Crystal & Space group & Case & Functional & Remark & Result \\
\hline
aqueous oxidation of the Si-Si bond of Si(OSiH3)(SiH3)2-SiH3 (a cluster model of silicon under its native oxide) by H2O2 & - & 3 further explicit waters, etchant at 1 mol/L, multistep oxidation & ωB97M-V/SMD//B3LYP-D4 & this method missed its lab check; the change with temperature is unreliable & ΔG‡ at 80 °C (maximum rise in G from the reactants or any prior minimum) 121.4 kJ mol⁻¹; base-10 logarithm of the per-bond Eyring rate in s⁻¹ at 80 °C and an etchant concentration of 1 mol L⁻¹ -5.1 \\
the first transition state in the aqueous cleavage of the W-O bond of WO2(OH)-OWO2OH (a cluster model of WO3) by HF & - & 3 further explicit waters, etchant at 1 mol/L, a path on which the metal first binds the new group; at this point: W-F forms & ωB97M-V/SMD//B3LYP-D4 & - & Wiberg bond index (WBI) for the W-O bond to the departing group 0.93; intrinsic atomic orbital (IAO) charge on the W center 2.12 e; q_IAO(leaving O) -0.81 e; WBI(W–F, forming) 0.04 \\
TiN & Fm-3m & Si migration by the vacancy mechanism, on N's site, paired with a vacancy of N & r²SCAN & this method missed its lab check & extrinsic diffusion activation energy (fixed vacancy concentration) 2.71 eV \\
the aqueous cleavage of the Ti-O bond of Ti(OH)3-OTi(OH)3 (a cluster model of TiO2) by F⁻ & - & 3 further explicit waters, etchant at 1 mol/L, a path on which the metal first binds the new group & ωB97M-V/SMD//B3LYP-D4 & this method missed its lab check; the change with temperature is unreliable; the metal has fewer neighbors than in many solids, so may react far more easily than its film; the metal may hold too few waters; ωB97M-V's barriers on metals are below measured ones; forms with a further bridge, which can be much lower, were left out & ΔG‡ at 80 °C (maximum rise in G from the reactants or any prior minimum) 44.3 kJ mol⁻¹; base-10 logarithm of the per-bond Eyring rate in s⁻¹ at 80 °C and an etchant concentration of 1 mol L⁻¹ 6.3 \\
Si & Fd-3m & interstitial titanium atom at a 30° Shockley partial dislocation, Burgers vector 1/6⟨112⟩, line along ⟨110⟩, glide plane (111), core structure: glide set, with its core atoms paired along the line, one defect per 15.4 Å of line & r²SCAN & this method missed its lab check & defect–dislocation binding energy at EF = EV + 0.14 eV, positive for attraction 0.12 eV; defect–dislocation binding energy at EF = EV + 0.73 eV, positive for attraction 0.20 eV \\
rutile SnO2 & P42/mnm & Si on O's site & r²SCAN & - & d_min(Si–O), q = +6 1.63 Å; magnitude of the Si displacement from its lattice site for defect charge +6 2.81 Å; d_min(Si–O), q = +4 1.65 Å; magnitude of the Si displacement from its lattice site for defect charge +4 3.03 Å \\
gas-phase dissociative ionization e⁻ + n-C4F9 → n-C3F7⁺ + CF2 + 2 e⁻ & - & parent molecule: nonafluorobutyl radical & r2SCAN-D4//ωB97X-D3(BJ) & not checked against measurements & thermochemical onset at 0 K 11.54 eV \\
α-cristobalite SiO2(101) with a single-silanol density of 4.9 nm⁻² & - & band of the bend of CH bonded to two C and Hf (the 6th highest in wavenumber of 6 such; 3 modes per cell) at the reacting site after the step O-Hf(C5H5)(NMe2)2* → O-HfH(C5H5)(NMe2)* + MeN=CH2 (earlier: HfCp(NMe2)3 binds at O-H and loses NMe2 as HNMe2), 1.6 nm² cell & GGA-PBEsol & not checked against measurements; the product may have lower forms; rough, from few k-points & infrared band strength per cell, summed over the two in-plane axes 36 km/mol \\
gas-phase reaction WO2F → WO2 + F & - & - & RPBE//PBE0-D3(BJ) & - & enthalpy of reaction at 298 K 582.5 kJ mol⁻¹ \\
gas-phase ligand exchange Ir(acac)(CO)2 + AlCl3 → IrCl(CO)2 + Al(acac)Cl2 & - & acac: acetylacetonate & PW6B95-D3(BJ)//ωB97X-D3(BJ) & not checked against measurements & TS enthalpy at 298 K relative to separated reactants (singlet pathway, step 1 of 2) -84.3 kJ mol⁻¹ \\
zinc blende AlN with Ca on 8.33% of the cation sites and Zr on 8.33% of the cation sites & - & stress-free, one quasi-random Al40Ca4Zr4N48 cell & DFT-LDA & not checked against measurements & E − Ewz 60.3 meV per formula unit \\
pristine RuAl (110) facet & - & surface Ru atom (bonded to H, 6 Al and 4 Ru; level with the adsorbate-free surface's top heavy atom; one of 2 alike) beside intact adsorbed Zr(NMe2)4, coverage 1.00 per nm² & r2SCAN+rVV10 & - & internuclear distance of the ruthenium-hydrogen bond 2.05 Å; shortest Ru–Al bond length 2.53 Å; Ru-Al bond length (max) 2.64 Å; lower end of the Ru–Ru bond-length range 2.97 Å; maximum Ru–Ru bond length 3.02 Å \\
adlayer of atomic Mo on Mo/Si-terminated tetragonal MoSi2(110) & - & 1.25 nm² cell & rev-vdW-DF2 & not checked against measurements; at best metastable in rev-vdW-DF2 & mean formation energy per adsorbate at 17.6 per nm², against Mo(s) 0.76 eV \\
the reaction Al(Me-amd)(C2H5)* → Al(C2H5)* + Me-amd* on Al/Ir-terminated IrAl(110) & - & Me-amd: N,N'-dimethylacetamidinate & optB88-vdW//rev-vdW-DF2 & the same calculation in rev-vdW-DF2 missed its lab check; the saddle has no imaginary mode on a rigid slab & Ea from the adsorbed reactant 0.25 eV \\
monoclinic HfO2 & P21/c & Os atom occupying a Hf lattice site (OsHf), in its lowest form at each charge & r²SCAN & the supercell may bias an open shell's anisotropy; not checked against measurements & min eig(Pij), elastic dipole tensor, q = +1, EF − E_VBM = 0 (positive for expansion) -10.9 eV; P2 (principal elastic dipole components ordered P1 ≤ P2 ≤ P3, positive = expansive), q = +1, EF = E_VBM -1.7 eV; highest principal component of the elastic dipole tensor, P_max (charge state +1, Fermi level at the valence band maximum, positive for expansion of the host) 4.7 eV \\
amorphous In-Ga-Zn oxide (In:Ga:Zn = 1:3:2) & - & O atom (neighbours Ga at 1.85 Å (which has 4 O), Zn at 1.90 Å (4 O), Zn at 1.92 Å (4 O), In at 2.63 Å (4 O); 3.37 Å from the defect) at an O vacancy holding one H (charge -1; as H on metal; the missing O was bonded to 2 In and 1 Ga; nearest metals In at 1.4 Å, In at 1.8 Å, Ga at 2.3 Å, Zn at 3.4 Å and Zn at 3.4 Å) & HSE06 ΔSCF on r2SCAN geometries & not checked against measurements; a learned potential made the glass; metals trap two of the electrons, and in HSE06 such forms are almost never as stable as charge +1; without the cell's charged background, about 0.2 eV higher per unit of positive charge & O 1s chemical shift in binding energy, referenced to the average of all O sites in the defect-free film -0.13 eV \\